DFT results

With HSE06@PBE, we obtain for α-quartz-type beryllium fluoride a calculated lowest direct bandgap of 10.85 eV.

Calculations on monoclinic TaZrC2 (space group P2/m) with DFT-PBE yield a density of states within about 0.4 eV of the Fermi energy of 0.272 states/eV per atom.

Calculations on orthorhombic indium monosulfide (InS) (space group Pnnm) (sheared by +4.5% between the [100] and [001] axes) with DFT (r2SCAN) yield a calculated Eg of 1.78 eV. In experiments on unstrained InS (β, orthorhombic, Pnnm), the band gap is 2.07 eV (indirect).

Calculations on tetragonal Ti2HfBa3O9 (space group P4mm) (biaxially strained by -3.6% in the (001) plane) with WC yield a calculated Eg of 1.67 eV.